Simulation summary

When an O atom (bonded to 1 In and 3 Zn; 3.99 Å from the defect) at an O vacancy holding two H (charge +2; as one H on metal and a hydroxyl; the missing O was bonded to 2 In and 2 Zn; nearest metals In at 2.1 Å, Zn at 2.1 Å, Zn at 2.4 Å, In at 2.8 Å and Zn at 3.0 Å) in a-In-Zn-O (cation ratio In:Zn = 1:2) is calculated with DFT (r2SCAN) (remark: not checked against measurements; a learned potential made the glass; without the cell's charged background, about 0.2 eV higher per unit of positive charge; with the core hole its sign may differ), the O 1s XPS binding energy shift (initial-state approximation) referenced to the mean of all O sites in the defect-free film is -0.57 eV and the change in the atom's initial-state O 1s binding energy on introducing the defect is 0.08 eV.

When the etch step (*Ge)GeF3 + H2O(g) → *GeH + GeF3(OH)(g) (H2O breaking the last Ge-Ge back bond; once the site has reacted with 2 F2) on fluorine-passivated Ge(100)-2×1 surface with one fluorine atom on each dimer atom (1.28 nm² cell) is calculated with r2SCAN+rVV10 (remark: not checked against measurements), the adsorption energy E_ads before reaction (negative = exothermic) is -0.96 eV.

We ran r2SCAN+rVV10 on the etch step CH2F2(g) → CH2F (on 1 Sb) + F (on 1 Ga) (CH2F2 breaking its C-F bond) on pristine GaSb(110) (1.58 nm² cell) (remark: not checked against measurements) and found that its E_a (from the adsorbed state) is 0.82 eV, its transition-state energy relative to the separated reactants is 0.49 eV, its back-reaction barrier is 1.25 eV and its E_a,overall (largest value of later-state energy minus earlier-state energy) is 0.82 eV.

We ran PBEsol on r2SCAN geometries on Y diffusion by exchange with a vacancy in orthorhombic RhSi in Pnma, No. 62 (on Rh's site, paired with a vacancy of Rh, axes b < a < c) (remark: not checked against measurements; may not be converged with the cell's size; the host rearranges differently round the pair and the lone vacancy) and found that its vacancy–solute binding energy, positive for attraction is 1.51 eV.

We ran RPBE on rescaled rev-vdW-DF2 geometries on B diffusing outward at the Ni-terminated δ-phase Ni2Si(100) surface (axes b < a < c, 1.9 B atoms/nm², from its most stable site up to 2.15 Å deep to that on the surface) (remark: not checked against measurements) and found that its energy barrier for the entire pathway, neglecting zero-point vibrational energy is 1.13 eV.

We ran r2SCAN molecular dynamics on the recoil ejection of Hf from the surface of amorphous HfO2 with 6.7 OH per nm², then modified (OH replaced by Cl: 3.3 per nm²) (kick along the outward normal to the Hf atom, which has 5 Hf-O and 2 Hf-Cl bonds to the surface and lies 3.39 Å below the highest atom, 1.19 nm² cell at 0 K, one trajectory after a recoil of 15.57 eV) (remark: may be off, as the trajectory didn't conserve energy well; a learned potential made the glass) and found that its off-normal angle of the HfCl2(OH)2 trajectory as it gets clear of the surface is 9 °, its translational kinetic energy of HfCl2(OH)2 parallel to the surface at the moment of escape is 0.03 eV, its internal kinetic energy E_kin,int of HfCl2(OH)2 on clearing the surface is 2.49 eV, its slab kinetic energy as HfCl2(OH)2 clears the surface is 2.54 eV and its maximum slab-atom displacement d_max as the HfCl2(OH)2 clears the surface is 1.58 angstrom.

When a defect pair of a substitutional Au dopant and a substitutional Ge dopant (Au_Si–Ge_Si) in Si (charge +1, spin 1, about Cs symmetry) is calculated with r2SCAN on HSE06 geometries (remark: the ground state is unsure), the combined contribution of all gold atoms to the net spin magnetisation is 0.32 electrons, the combined contribution of all germanium atoms to the net spin magnetisation is 0.03 electrons and the combined contribution of all silicon atoms to the net spin magnetisation is 1.64 electrons.

When the band of the Hf-Cl stretch of Cl bonded to Hf (one mode per cell) at the reacting site after the step O-HfCl3* + H → O-HfCl2* + HCl (earlier: HfCl4 binds at O-H and loses Cl as HCl) on Q³ α-cristobalite SiO2(101) surface (4.9 SiOH nm⁻²) (1.6 nm² cell) is calculated with r2SCAN+rVV10 (remark: the product may have lower forms), the average interatomic distance in the bonds that stretch is 2.403 angstrom and the Cartesian harmonic force constant k coupling the two atoms along their bond is 10.1 eV/Å².

When the reaction O(surface) + H2S(g) → S(surface) + H2O(g) on S-exchanged, initially bare MgO(100) (5.7 O nm⁻² replaced) (1.41 nm² cell) is calculated with rev-vdW-DF2//r2SCAN+rVV10 (remark: not checked against measurements; a rebuilt layer, which a real surface needn't reach), the ΔE_r averaged over coverage from 0 to this value is 0.75 eV and the interval-averaged reaction energy (coverage from 2.8/nm² to the current coverage) is 1.06 eV.

When an O atom (bonded to 1 In and 2 Ga; 3.18 Å from the defect) at an O vacancy with one H 2.2 Å away (charge -1; as H on metal; the missing O was bonded to 1 In and 2 Ga; the metals nearest to the vacant site are Ga at 1.0 Å, Ga at 1.8 Å, In at 2.7 Å, In at 3.0 Å and Zn at 3.4 Å) in amorphous In-Ga-Zn oxide (In:Ga:Zn = 2:1:1) is calculated with LAK on r2SCAN geometries (remark: such values missed their lab check; a learned potential made the glass; metals trap two of the electrons, and in HSE06 such forms are almost never as stable as charge +1), the ¹⁷O quadrupolar coupling constant C_Q is -3.39 MHz.

We ran TASK on a regular Ge-Ge bond with added N near the interface of GeO2 on Ge(001) (1.1 Å into the Ge from interface 1) (remark: one site in one model; the defect moves or rebonds away from this site; a nearby site is lower; a lower state of another sort isn't counted; includes a wider rearrangement of the stack; the same calculation in HSE06 missed its lab check) and found that its E_t − E_v (+1/-1), Ge is 0.15 eV.

We ran DFT-PBEsol on the band of the symmetric Si-O stretch of O bonded to C and Si (the lower in wavenumber of 2 such; one mode per cell) at the reacting site after the step O-H* + SiPh(OMe)3 → O-SiPh(OMe)2* + MeOH on hydroxylated α-Al2O3(0001) surface with 15.3 bridging OH groups per nm² (1.4 nm² cell) (remark: not checked against measurements; the product may have lower forms; rough, from few k-points) and found that its IR intensity per cell summed over both in-plane directions is 39 km/mol.

When the reaction of HfF4(g) with 3 SiCl4(g) and 6 H2(g) to give HfSi(s), 2 SiF2(g) and 12 HCl(g) is calculated with optB88-vdW//rev-vdW-DF2 (remark: this method missed its lab check, putting depositions too far uphill), the ΔE_rxn (electronic) is 12.45 eV, the reaction free energy at 200 °C with each gas at 1 bar is 9.16 eV, the reaction free energy at 300 °C with each gas at 1 bar is 8.49 eV and the reaction free energy at 400 °C with each gas at 1 bar is 7.82 eV.

We ran r2SCAN ΔSCF on r2SCAN+rVV10 geometries on a C atom (bonded to H and 2 C, and to Si of the surface) of intact adsorbed RuCp2 on bare β-Si3N4(0001) (coverage 0.67 per nm²) (remark: not checked against measurements; the surface is metastable, as it has a lower form; partly dissociated, with a bond stretched by over 18%) and found that its core-level C 1s binding-energy shift (relative to C bonded to H, 2 C and Ru in gaseous RuCp2) is -0.51 eV, its initial-state part of the C 1s shift (relative to C bonded to H, 2 C and Ru in gaseous RuCp2) is 0.65 eV and its final-state (screening) part of the C 1s shift (relative to C bonded to H, 2 C and Ru in gaseous RuCp2) is -1.16 eV.

We ran r2SCAN+rVV10 on the reaction SiHCl2* → SiHCl* + Cl* (decomposition of an adsorbed fragment; the group's Cl moves to a surface Ge atom that is three or more bonds from its site, and its Si atom bonds to a surface Ge atom that is two bonds from its site) at the two atoms of one dimer (Ge-SiHCl2 and Ge-H) on Si(001) 2×1 surface with the first layer replaced by Ge, without co-adsorbates (2.36 nm² cell) (remark: not checked against measurements; the reference surface relaxed to a lower form) and found that its reaction energy ΔE is 0.36 eV and its reaction energy to the product, at the best site found is -0.03 eV.

We ran DFT (r2SCAN) on a Zn atom (bonded to 4 O; 2.87 Å from the defect) at an O vacancy (charge +2; the missing O was bonded to 2 In and 1 Ga; nearest metals Ga at 2.3 Å, In at 2.5 Å, In at 2.6 Å, Zn at 2.9 Å and In at 3.1 Å) in In-Ga-Zn oxide (amorphous, 3:2:1 metal atomic ratio) (remark: such values missed their lab check; a learned potential made the glass; the sign means little, as η is near 1) and found that its ⁶⁷Zn quadrupolar coupling constant C_Q is -9.2 MHz and its quadrupole asymmetry parameter η is 0.93.

We ran r2SCAN+rVV10 on wz-GaN:Sr,Hf with 8.33% Sr and 8.33% Hf as percentages of all cation sites (stress-free, one quasi-random Ga40Sr4Hf4N48 cell) and found that its mean Born effective charge of nitrogen at right angles to the c axis is -2.72 e and its mean c-axis Born effective charge of N is -2.89 e.

When Si on Hf's site next to Ti on Hf's site in HfSiO4 in I41/amd (charge -1, spin 1/2, about Cs symmetry, nucleus: Si with 5 O at 1.69 to 1.94 Å and 1 Si at 2.55 Å, part of the defect, 3.31 Å from the atom with the most spin) is calculated with hybrid DFT (HSE06) (remark: the isotropic part lacks core polarization), the smallest-magnitude principal value of the ²⁹Si hyperfine tensor is -2.82 MHz, the ²⁹Si principal hyperfine coupling constant (intermediate in magnitude) is -3.20 MHz and the largest-magnitude principal value of the ²⁹Si hyperfine tensor is -5.29 MHz.

When a defect pair of F incorporated on the O sublattice and Y incorporated on the Ti sublattice (F_O–Y_Ti) in anatase (TiO2) (charge +1, spin 1/2, about C2v symmetry, nucleus: Ti with 6 O at 1.82 to 2.14 Å, 2.14 Å from the atom with the most spin, mean of 2 alike) is calculated with PBEsol on HSE06 geometries (remark: a lower, rearranged state exists), the ⁴⁷Ti isotropic hyperfine coupling constant is 2.33 MHz, the axial component of the ⁴⁷Ti hyperfine tensor, (A∥ − a_iso)/2 is -0.09 MHz, the e²qQ/h of ⁴⁷Ti is 25.1 MHz and the spin-up minus spin-down electron count in the atom's Voronoi cell is -0.019 electrons.

We ran DFT (r2SCAN) on Ar trapped at a vacancy of Ir in IrAl in Pm-3m (Ar next to 8 Al and 6 Ir) (remark: the real crystal is probably full of vacancies, unlike this ideal one) and found that its Ar LVM energy (lowest of 3 modes, fixed host) is 26 meV, its Ar LVM energy (middle of 3 modes, fixed host) is 26 meV and its vibrational quantum hν of Ar in a rigid host (stiffest of three modes) is 26 meV.

When an O atom (of a hydroxyl; neighbours Zn at 2.09 Å (which has 5 O), In at 2.20 Å (6 O), In at 2.29 Å (5 O); H at 0.969 Å; 0.97 Å from the defect) at interstitial H (charge -1; as a hydroxyl; nearest metals Zn at 2.5 Å, In at 2.6 Å, In at 2.8 Å, In at 2.9 Å and In at 3.3 Å) in In-Ga-Zn oxide (amorphous, 10:1:1 metal atomic ratio) is calculated with HSE06 on r2SCAN geometries (remark: such values missed their lab check; a learned potential made the glass; it may ionize in a larger cell; metals trap two of the electrons, and in HSE06 such forms are almost never as stable as charge +1), the ¹⁷O quadrupolar coupling constant C_Q is -6.50 MHz and the quadrupole asymmetry parameter η is 0.38.

When WO2* dissociation to WO* + O* over O-precovered (12.1 nm⁻²), Si-terminated tetragonal WSi2(112) (1.24 nm² cell) is calculated with r2SCAN+rVV10//rev-vdW-DF2 (remark: the same calculation in rev-vdW-DF2 missed its lab check on clean surfaces' barriers; the surface itself rearranges; the layer rearranges into a higher form than its reference, and a lower one may exist; may include a further rebuilding of the surface; any barrier to entering the layer is left out; no saddle, and the path may rise further), the top of the proposed energy profile, with the gas-phase reactant as the zero of energy is -3.92 eV.

We ran r2SCAN with semicore states on an O atom (bonded to 3 In and 1 Ga at 1.86 to 2.37 Å) in a-In-Ga-O (cation ratio In:Ga = 2:1) (defect-free, quenched sample 8) (remark: such values missed their lab check; a learned potential made the glass) and found that its ¹⁷O quadrupolar coupling constant C_Q is -2.62 MHz.

We ran r2SCAN on HSE06 geometries on a defect pair of In incorporated on the Sn sublattice and the H interstitial (In_Sn–H_i) in rutile SnO2 (charge +1, spin 1/2, about C1 symmetry, nucleus: O with 2 Sn at 2.17 to 2.18 Å and 1 In at 2.30 Å, with the most spin) (remark: in a test radical the isotropic part was over 25% off the all-electron value) and found that its ¹⁷O hyperfine coupling (A_xx + A_yy + A_zz)/3 is -78.2 MHz and its ¹⁷O anisotropic HFCC A_aniso (A∥ = A_iso + 2A_aniso) is -100 MHz.